aluminum nitride; GW (G0W0 from PBE); calculated E$_{g}$: 5.63 eV; vs experimental value: band gap = 6.28 eV
hafnium zirconium titanium nitride HfZrTiN$_{3}$ in P3m1, +3% isotropic strain within the (0001) plane; DFT-PBEsol; density of electronic states g(E) within roughly 0.2 eV on either side of the Fermi level: 0.350 states/eV per atom; E$_{strain}$: 27.20 meV atom⁻¹; mean in-plane stress (negative in compression): 13.46 GPa